Calculated properties

* Sc2HfZn5 (I4/mmm): r2SCAN meta-GGA CIELAB lightness L* 78, CIE 1976 a* coordinate 1, CIELAB b* 3, CIELAB chroma C* 3
* EuCoP2O7 (P-1): r2SCAN+U formation energy -2.61 eV/atom
* Sr₂RhPd₃Sn₄ (P4̄m2): r2SCAN meta-GGA bulk modulus B0 82 GPa
* TaSbSe₄ (C2/m): r2SCAN+rVV10 magnitude of the Sb quadrupole coupling constant 71.7 MHz, highest-frequency Sb NQR line 21.4 MHz